Calculated properties

Formula, Symmetry, Case, Theory, Remark, Result
lone Hf adatom on stepped Al(111) at the B step (triangular microfacet), -, -, RPBE, "the same calculation in r2SCAN+rVV10 missed its lab check on metal adatoms; the adatom is metastable, as it's lower once it enters or rearranges the surface", "adsorption energy at the step's foot, from the free atom (negative if bound) -4.776 eV"
BH3* dissociation to BH2* + H* on O/Ru(0001) with 11.8 O atoms/nm², -, 1.02 nm² cell, rev-vdW-DF2, this method missed its lab check on clean surfaces' barriers, "activation barrier from the adsorbed reactant 0.15 eV; reverse activation barrier from the separately adsorbed products 0.21 eV; energy of the transition state less that on the clean surface, both relative to the gas 1.38 eV"
zinc blende Si0.5Ge0.5, -, "Sn_Ge–v_Si pair, an ordered alloy, charge 0, spin 1, about C3v symmetry, nucleus: Si with 3 Ge at 2.39 to 2.44 Å and 1 Sn at 2.70 Å, 4.31 Å from the atom with the most spin, mean of 3 alike", r2SCAN on HSE06 geometries, the ground state is unsure; probably depends on the cell's size, net spin on the atom (in its Voronoi cell) 0.067 electrons
"fluorinated monoclinic ZrO2(-111), with 18.0 F per nm²", -, "ligand transfer F* + NbCl5 → Cl* + NbFCl4, which hands Cl to a top Zr atom (originally bonded to 5 F and 3 O), 1.33 nm² cell", transition-state theory on ωB97M-V//r2SCAN+rVV10, "r2SCAN+rVV10 missed its lab check on barriers; a higher saddle may lie on the way; the products lie above the transition state; the starting site has a lower form; the surface is metastable, as it has a lower form", "log10 of the rate of crossing the barrier in s⁻¹ (from the gas at 1 Torr, per free site, 150 °C) 3.6; log10 of the rate of crossing the barrier in s⁻¹ (from the gas at 1 Torr, per free site, 250 °C) 2.8; log10 of the rate of crossing the barrier in s⁻¹ (from the gas at 1 Torr, per free site, 350 °C) 2.3; log10 of the rate constant of crossing the barrier in s⁻¹ (from the adsorbed state, 150 °C) 6.4; log10 of the rate constant of crossing the barrier in s⁻¹ (from the adsorbed state, 250 °C) 7.4; log10 of the rate constant of crossing the barrier in s⁻¹ (from the adsorbed state, 350 °C) 8.2"
O-site vacancy in 5:1 In:Hf amorphous oxide (cation atomic ratio), -, mean over sites, HSE06 (relaxed in HSE06), "a learned potential made the glass; probably too shallow; leaves out levels buried in the valence band, so may be too shallow; some of its traps are shallow in r2SCAN, and may ionise in a larger cell", filled Kohn-Sham defect level relative to the conduction band minimum (charge 0) -1.21 eV
(0001) face of beta-Si3N4 carrying 6.0 NH2 and 6.0 NH groups per square nanometer, -, "etch step (*N)2(*NH)Si(OH) + H2O(g) + NH3(g) → (*N)2Si(OH)2···*NH2 + NH3(g) (H2O adding across the Si-N back bond (to *NH), with NH3 as the proton's relay), 1.50 nm² cell", r2SCAN+rVV10, not checked against measurements; a better way to the gas may need less, desorption energy of the gaseous product 0.46 eV
"fluorinated monoclinic HfO2(-111), with 18.3 F per nm²", -, "ligand transfer F* + Si(CH3)3(NMe2) → NMe2* + SiF(CH3)3, which hands NMe2 to a top Hf atom (originally bonded to 5 F and 3 O), 1.31 nm² cell", ωB97M-V//r2SCAN+rVV10, "not checked against measurements; the starting site has a lower form; the surface is metastable, as it has a lower form", "adsorption energy before reaction (negative if bound) -0.70 eV; reaction energy (from the separated reactants to the separated products) 0.20 eV; reaction energy (from the separated reactants to the adsorbed products, before desorption) -0.21 eV; desorption energy of the gaseous product 0.42 eV; reaction energy (from the separated reactants to the separated products, in the surface's lowest form found) 0.01 eV"
the reaction CH3CH(CH3)NCHCNCH(CH3)CH3* → CH3CH(CH3)NCHCNC(CH3)CH3* + H* on Co/Si-terminated CoSi2(110), -, -, r2SCAN+rVV10//rev-vdW-DF2, the same calculation in rev-vdW-DF2 missed its lab check, activation barrier from the adsorbed reactant 1.07 eV
a-In–Ga–Zn–O with cation ratio In:Ga:Zn = 5:1:6, -, "O atom (bonded to 3 In and 1 Zn; 3.72 Å from the defect) at an O vacancy (charge +2; the missing O was bonded to 1 In, 1 Ga and 2 Zn; nearest metals Zn at 1.9 Å, Zn at 2.2 Å, Ga at 2.4 Å, In at 2.6 Å and Zn at 3.1 Å)", r²SCAN, such values missed their lab check; a learned potential made the glass, quadrupole coupling C_Q of ¹⁷O 2.33 MHz; field-gradient asymmetry η 0.68
"Ge,Ti co-doped antipolar orthorhombic Pbca ZrO2 with 3.12% Ge and 3.12% Ti on the cation sites", -, "stress-free, one quasi-random Zr30GeTiO64 cell", GGA-PBEsol, not checked against measurements, shortest edge of the pseudocubic cell 5.008 Å; middle edge of the pseudocubic cell 5.056 Å; longest edge of the pseudocubic cell 5.224 Å
hydroxylated α-Al2O3 (0001) facet with bridge-bonded OH at a surface concentration of 15.3/nm², -, "Cl atom (in ClZr; bonded to Zr) of the adsorbed product of the step O-H* + (O)2ZrCl2* → (O)3ZrCl* + HCl (earlier: ZrCl4 binds at O-H and loses Cl as HCl, then the grafted group loses Cl as HCl to another O-H), coverage 0.73 per nm²", r2SCAN on r2SCAN+rVV10 geometries, the product may have lower forms, "Bader charge of Cl (ground state) -0.73 e; Bader charge of Cl (with the core hole, counting its charge) 0.07 e; adsorbate's gain of Bader electrons with the core hole (which overstates the charge transfer) 0.27"
dissociation of Ir(CH2CHCH2)(CO)3* into Ir(CH2CHCH2)(CO)2* and CO* on the Ir(211) surface precovered with CO at 7.7 nm⁻², -, 1.82 nm² cell, RPBE//rev-vdW-DF2, -, energy of the transition state relative to the gas-phase reactant 1.13 eV
gas-phase conversion of SiH2I2 to SiH2IOCH(CH3)2 via protonolysis by CH3CH(CH3)OH with release of HI, -, -, CCSD(T)//ωB97X-D3(BJ), -, reaction enthalpy at 298 K -31.4 kJ/mol
Ga-Zn-O in the amorphous phase (Ga:Zn at. ratio 1:2), -, "Zn atom (bonded to 5 O; 3.35 Å from the defect) at interstitial H (charge -1; as H on metal; nearest metals Zn at 1.6 Å, Zn at 2.0 Å, Zn at 2.4 Å, Ga at 2.5 Å and Ga at 2.9 Å)", r²SCAN, such values missed their lab check; a learned potential made the glass; usually not the lowest form at this charge; includes a lasting rearrangement of the glass, quadrupole coupling C_Q of ⁶⁷Zn -10.3 MHz; field-gradient asymmetry η 0.48
Ge(C2H3O2)2(OH)3⁻ (aq), -, "trigonal bipyramidal, singlet, ligand bound by 2 carboxyl O; ligand, in any protonation state: acetate", B3LYP-D4/C-PCM with no outer waters, -, O-H bond length of the most positive H 0.970 Å; zero-point energy 376.6 kJ/mol; coordination number of Ge 5
a free-standing (101) film of 3 cation layers cut from rutile (P42/mnm) SnO2, -, bare, LDA on r2SCAN+rVV10 geometries, not checked against measurements, surface energy (mean of both faces) 1.81 J/m²; energy relative to the bulk rutile (P42/mnm) phase 1024.3 meV per cation; magnitude of the difference between its faces' vacuum levels 0.00 eV
α-GaN, -, "B_Ga–Mn_Ga pair, charge 0, C1 symmetry, local vibrational mode: the 2nd highest of 9", r²SCAN, may lie within the host's longitudinal optical band, isotope shift of the harmonic wavenumber (¹⁰B in place of ¹¹B at the defect's B) 14.4 cm-1
a-In–Ga–Zn–O with cation ratio In:Ga:Zn = 1:3:2, -, "In atom (neighbours O at 2.05, 2.11, 2.13 and 2.22 Å; nearest metal Ga at 3.11 Å; 2.06 Å from the defect) at an O vacancy with one H 2.4 Å away (charge 0; as H on metal; the missing O was bonded to 2 In, 1 Ga and 1 Zn; the metals nearest to the vacant site are In at 2.0 Å, In at 2.1 Å, Ga at 2.2 Å, Zn at 2.5 Å and Zn at 3.6 Å)", LAK on r2SCAN geometries, not checked against measurements; a learned potential made the glass; the isotropic part lacks core polarization; this form is never the stable one in HSE06, isotropic ¹¹⁵In hyperfine coupling 638 MHz; principal ¹¹⁵In hyperfine value (smallest in size) 610 MHz; principal ¹¹⁵In hyperfine value (middle in size) 612 MHz; principal ¹¹⁵In hyperfine value (largest in size) 691 MHz
Sn–O bond cleavage by F⁻ in the tin silicate cluster model SnF3-OSi(OH)3 in aqueous solution, -, "3 further explicit waters, etchant at 1 mol/L, a path on which the metal first binds the new group", ωB97M-V/SMD//B3LYP-D4, "this method missed its lab check; no saddle was found, so a constrained structure stands in for it; includes the metal's uptake of water; the metal may hold too few waters; forms with a further bridge, which can be much lower, were left out", electronic energy of the third transition state relative to the separated reactants (Sn-O breaks) -182.5 kJ/mol
Ni2Al3, P-3m1, "D513 structure, in tension along [10-10], other stresses relaxed", r²SCAN, -, Young's modulus (at small strain) 238 GPa
HfO2 on (001) germanium, -, Ge atom (bonded to 1 F at 1.82 Å and 3 Ge at 2.42 to 2.58 Å; bonded to the added F; 0.8 Å into the Ge from the interface) at a Ge dangling bond (backed by three Ge) with added F (charge 0; at the interface) in a stack, HSE06 ΔSCF, atoms' shifts narrowly missed their lab check; one small model of the interface, core-level Ge 2p binding-energy shift (relative to the mean line inside the Ge without the defect) 0.79 eV
WO3, P2_1/c, "point defect Se_O, on the 4e site with 2 W neighbours at a mean 1.97 Å", r²SCAN, -, "distance from the Se atom to its nearest neighbour, O (charge +6) 1.78 Å; displacement of the Se atom from the lattice site (charge +6) 2.24 Å; distance from the Se atom to its nearest neighbour, O (charge +4) 1.80 Å; displacement of the Se atom from the lattice site (charge +4) 1.70 Å; distance from the Se atom to its nearest neighbour, O (charge +2) 1.85 Å; displacement of the Se atom from the lattice site (charge +2) 1.09 Å"
Ni(CH2CHCH2)Cp adsorbed on Ni/Si-terminated NiSi(111) precovered with 2.6 N(CH3)2 per nm², -, 1.16 nm² cell, rev-vdW-DF2, this method missed its lab check on clean surfaces, formation energy (against Ni(CH2CHCH2)Cp(g)) -1.27 eV
fluorine ingress at the Si/Ti-terminated (0001) face of Ti5Si3, -, "the most weakly bound atom of an adsorbed layer of 10.4 F atoms/nm² (5 per cell), with the others left on the surface, from its most stable site on the surface to that up to 2.15 Å deep", BEEF-vdW on rescaled rev-vdW-DF2 geometries, "not checked against measurements; metastable, as a structure with one of the layer's atoms under the surface lies lower", overall barrier (without zero-point energy) 0.95 eV